- free pair of neutral aluminum and molybdenum atoms, lowest electronic state found, relative to the separated-atom limit: scalar-relativistic CCSD(T) (remark: not checked against measurements) pair interaction energy at an interatomic distance of 2.2 Å -0.472 eV, pair interaction energy at an interatomic distance of 2.4 Å -1.044 eV
- free pair of neutral nitrogen and sodium atoms, lowest electronic state found, relative to the separated-atom limit: scalar-relativistic Hartree-Fock (remark: not checked against measurements) pair interaction energy at an interatomic distance of 1.3 Å 9.235 eV, pair interaction energy at an interatomic distance of 1.4 Å 6.475 eV, pair interaction energy at an interatomic distance of 1.5 Å 4.288 eV, pair interaction energy at an interatomic distance of 1.6 Å 2.852 eV, pair interaction energy at an interatomic distance of 1.8 Å 1.394 eV, pair interaction energy at an interatomic distance of 2 Å 0.731 eV
- an isolated pair of neutral Ru and Lu atoms, lowest electronic state found, relative to the separate atoms: scalar-relativistic ωB97M-V (remark: not checked against measurements) pair interaction energy at an interatomic distance of 1.4 Å 23.90 eV, pair interaction energy at an interatomic distance of 1.5 Å 12.55 eV, pair interaction energy at an interatomic distance of 1.6 Å 5.683 eV, pair interaction energy at an interatomic distance of 1.8 Å -0.462 eV, pair interaction energy at an interatomic distance of 2 Å -2.771 eV
- free pair of neutral sulfur and zinc atoms, lowest electronic state found, relative to the separated-atom limit: scalar-relativistic CCSD(T) (remark: not checked against measurements) pair interaction energy at an interatomic distance of 0.5 Å 932.9 eV, pair interaction energy at an interatomic distance of 0.6 Å 521.6 eV, pair interaction energy at an interatomic distance of 0.7 Å 288.4 eV, pair interaction energy at an interatomic distance of 0.8 Å 166.5 eV, pair interaction energy at an interatomic distance of 0.9 Å 101.0 eV, pair interaction energy at an interatomic distance of 1 Å 63.64 eV
- an isolated pair of neutral Ru atoms, lowest electronic state found, relative to the separate atoms: scalar-relativistic LDA (remark: not checked against measurements) pair interaction energy at an interatomic distance of 0.3 Å 11314.7 eV, pair interaction energy at an interatomic distance of 0.35 Å 7771.2 eV, pair interaction energy at an interatomic distance of 0.4 Å 5371.8 eV, pair interaction energy at an interatomic distance of 0.45 Å 3791.0 eV, pair interaction energy at an interatomic distance of 0.5 Å 2767.9 eV, pair interaction energy at an interatomic distance of 0.6 Å 1573.4 eV
- an isolated pair of neutral He and Os atoms, lowest electronic state found, relative to the separate atoms: scalar-relativistic Hartree-Fock (remark: not checked against measurements; lacks spin-orbit coupling, which matters here) pair interaction energy at an interatomic distance of 0.6 Å 143.5 eV, pair interaction energy at an interatomic distance of 0.7 Å 84.24 eV, pair interaction energy at an interatomic distance of 0.8 Å 51.14 eV, pair interaction energy at an interatomic distance of 0.9 Å 31.62 eV, pair interaction energy at an interatomic distance of 1 Å 19.76 eV, pair interaction energy at an interatomic distance of 1.1 Å 12.52 eV
- an isolated pair of neutral N and Te atoms, lowest electronic state found, relative to the separate atoms: scalar-relativistic ωB97M-V (remark: not checked against measurements) pair interaction energy at an interatomic distance of 0.45 Å 1034.3 eV, pair interaction energy at an interatomic distance of 0.5 Å 768.0 eV, pair interaction energy at an interatomic distance of 0.6 Å 436.1 eV, pair interaction energy at an interatomic distance of 0.7 Å 259.9 eV, pair interaction energy at an interatomic distance of 0.8 Å 162.3 eV, pair interaction energy at an interatomic distance of 0.9 Å 104.4 eV
- free pair of neutral ruthenium and cesium atoms, lowest electronic state found, relative to the separated-atom limit: scalar-relativistic CCSD(T) (remark: not checked against measurements) pair interaction energy at an interatomic distance of 0.35 Å 9007.1 eV, pair interaction energy at an interatomic distance of 0.4 Å 6228.2 eV, pair interaction energy at an interatomic distance of 0.45 Å 4504.7 eV, pair interaction energy at an interatomic distance of 0.5 Å 3346.4 eV, pair interaction energy at an interatomic distance of 0.6 Å 1905.1 eV, pair interaction energy at an interatomic distance of 0.7 Å 1103.5 eV
- an isolated pair of neutral Mn and Xe atoms, lowest electronic state found, relative to the separate atoms: scalar-relativistic Hartree-Fock (remark: not checked against measurements) pair interaction energy at an interatomic distance of 2.2 Å 4.016 eV, pair interaction energy at an interatomic distance of 2.4 Å 2.500 eV, pair interaction energy at an interatomic distance of 2.6 Å 1.629 eV, pair interaction energy at an interatomic distance of 2.8 Å 1.094 eV, pair interaction energy at an interatomic distance of 3 Å 0.747 eV, pair interaction energy at an interatomic distance of 3.25 Å 0.465 eV
- an isolated pair of neutral Co and Lu atoms, lowest electronic state found, relative to the separate atoms: scalar-relativistic CCSD(T) (remark: not checked against measurements) pair interaction energy at an interatomic distance of 0.3 Å 10473.9 eV, pair interaction energy at an interatomic distance of 0.35 Å 6934.7 eV, pair interaction energy at an interatomic distance of 0.4 Å 4669.1 eV, pair interaction energy at an interatomic distance of 1.6 Å 2.227 eV, pair interaction energy at an interatomic distance of 1.8 Å -0.682 eV, pair interaction energy at an interatomic distance of 2 Å -1.327 eV
- free pair of neutral phosphorus and potassium atoms, lowest electronic state found, relative to the separated-atom limit: scalar-relativistic MP2 (remark: not checked against measurements) pair interaction energy at an interatomic distance of 1.2 Å 34.90 eV, pair interaction energy at an interatomic distance of 1.3 Å 23.01 eV, pair interaction energy at an interatomic distance of 1.4 Å 15.47 eV, pair interaction energy at an interatomic distance of 1.5 Å 10.64 eV, pair interaction energy at an interatomic distance of 1.6 Å 7.492 eV, pair interaction energy at an interatomic distance of 1.8 Å 3.939 eV
- free pair of neutral chlorine and calcium atoms, lowest electronic state found, relative to the separated-atom limit: scalar-relativistic LDA (remark: not checked against measurements) pair interaction energy at an interatomic distance of 0.15 Å 11725.7 eV, pair interaction energy at an interatomic distance of 0.2 Å 6729.1 eV, pair interaction energy at an interatomic distance of 0.25 Å 4300.1 eV, pair interaction energy at an interatomic distance of 0.3 Å 2925.8 eV, pair interaction energy at an interatomic distance of 0.35 Å 2007.4 eV, pair interaction energy at an interatomic distance of 0.4 Å 1422.1 eV
- free pair of neutral cobalt and indium atoms, lowest electronic state found, relative to the separated-atom limit: scalar-relativistic MP2 (remark: not checked against measurements; far from CCSD(T), as second order isn't enough) pair interaction energy at an interatomic distance of 1.5 Å 15.09 eV, pair interaction energy at an interatomic distance of 1.6 Å 8.956 eV
- an isolated pair of neutral N and Rb atoms, lowest electronic state found, relative to the separate atoms: scalar-relativistic CCSD(T) (remark: not checked against measurements) pair interaction energy at an interatomic distance of 1 Å 43.62 eV, pair interaction energy at an interatomic distance of 1.1 Å 26.24 eV, pair interaction energy at an interatomic distance of 1.2 Å 16.06 eV, pair interaction energy at an interatomic distance of 1.3 Å 10.10 eV, pair interaction energy at an interatomic distance of 1.4 Å 6.563 eV, pair interaction energy at an interatomic distance of 1.5 Å 4.408 eV
- pair of neutral Ag atoms in vacuum, lowest electronic state found, relative to the separated-atom limit: scalar-relativistic LDA (remark: not checked against measurements) pair interaction energy at an interatomic distance of 2.4 Å -2.269 eV
- free pair of neutral chromium and tin atoms, lowest electronic state found, relative to the separated-atom limit: scalar-relativistic PBE0 (remark: not checked against measurements) pair interaction energy at an interatomic distance of 0.3 Å 7746.8 eV, pair interaction energy at an interatomic distance of 0.35 Å 5218.8 eV, pair interaction energy at an interatomic distance of 0.4 Å 3650.2 eV, pair interaction energy at an interatomic distance of 0.45 Å 2641.8 eV, pair interaction energy at an interatomic distance of 0.5 Å 1952.6 eV, pair interaction energy at an interatomic distance of 0.6 Å 1058.4 eV
- free pair of neutral carbon and manganese atoms, lowest electronic state found, relative to the separated-atom limit: scalar-relativistic MP2 (remark: not checked against measurements) pair interaction energy at an interatomic distance of 0.1 Å 10763.8 eV, pair interaction energy at an interatomic distance of 0.125 Å 7519.6 eV, pair interaction energy at an interatomic distance of 0.15 Å 5498.6 eV, pair interaction energy at an interatomic distance of 0.2 Å 3170.0 eV, pair interaction energy at an interatomic distance of 0.25 Å 1956.6 eV, pair interaction energy at an interatomic distance of 0.3 Å 1280.5 eV
- an isolated pair of neutral Sb and Xe atoms, lowest electronic state found, relative to the separate atoms: scalar-relativistic r²SCAN (remark: not checked against measurements) pair interaction energy at an interatomic distance of 3.75 Å 0.058 eV, pair interaction energy at an interatomic distance of 4 Å 0.016 eV
- an isolated pair of neutral Se and Xe atoms, lowest electronic state found, relative to the separate atoms: scalar-relativistic r²SCAN (remark: not checked against measurements) pair interaction energy at an interatomic distance of 1.3 Å 71.33 eV, pair interaction energy at an interatomic distance of 1.4 Å 48.77 eV, pair interaction energy at an interatomic distance of 1.5 Å 33.06 eV, pair interaction energy at an interatomic distance of 1.6 Å 22.20 eV, pair interaction energy at an interatomic distance of 1.8 Å 9.682 eV, pair interaction energy at an interatomic distance of 2 Å 4.049 eV
- free pair of neutral silver and tantalum atoms, lowest electronic state found, relative to the separated-atom limit: scalar-relativistic ωB97M-V (remark: not checked against measurements; lacks spin-orbit coupling, which matters here) pair interaction energy at an interatomic distance of 1.1 Å 152.5 eV, pair interaction energy at an interatomic distance of 1.2 Å 96.78 eV, pair interaction energy at an interatomic distance of 1.3 Å 61.81 eV, pair interaction energy at an interatomic distance of 1.4 Å 39.67 eV, pair interaction energy at an interatomic distance of 1.5 Å 25.57 eV, pair interaction energy at an interatomic distance of 1.6 Å 16.51 eV
- free pair of neutral chlorine and copper atoms, lowest electronic state found, relative to the separated-atom limit: scalar-relativistic MP2 (remark: not checked against measurements) pair interaction energy at an interatomic distance of 0.5 Å 949.2 eV, pair interaction energy at an interatomic distance of 0.6 Å 522.1 eV, pair interaction energy at an interatomic distance of 0.7 Å 284.7 eV, pair interaction energy at an interatomic distance of 0.8 Å 162.2 eV, pair interaction energy at an interatomic distance of 0.9 Å 96.70 eV, pair interaction energy at an interatomic distance of 1 Å 59.44 eV
- free pair of neutral silicon and copper atoms, lowest electronic state found, relative to the separated-atom limit: scalar-relativistic r²SCAN (remark: not checked against measurements) pair interaction energy at an interatomic distance of 0.2 Å 7745.2 eV, pair interaction energy at an interatomic distance of 0.25 Å 4888.6 eV, pair interaction energy at an interatomic distance of 0.3 Å 3191.4 eV, pair interaction energy at an interatomic distance of 0.35 Å 2161.0 eV, pair interaction energy at an interatomic distance of 0.4 Å 1502.8 eV, pair interaction energy at an interatomic distance of 0.45 Å 1074.0 eV
- an isolated pair of neutral Y and Tc atoms, lowest electronic state found, relative to the separate atoms: scalar-relativistic Hartree-Fock (remark: not checked against measurements) pair interaction energy at an interatomic distance of 0.7 Å 830.0 eV, pair interaction energy at an interatomic distance of 0.8 Å 512.3 eV, pair interaction energy at an interatomic distance of 0.9 Å 314.0 eV, pair interaction energy at an interatomic distance of 1 Å 192.1 eV, pair interaction energy at an interatomic distance of 1.1 Å 118.7 eV, pair interaction energy at an interatomic distance of 1.2 Å 74.27 eV
- an isolated pair of neutral Ti and Os atoms, lowest electronic state found, relative to the separate atoms: scalar-relativistic Hartree-Fock (remark: not checked against measurements; lacks spin-orbit coupling, which matters here) pair interaction energy at an interatomic distance of 1.6 Å 6.980 eV, pair interaction energy at an interatomic distance of 1.8 Å 3.359 eV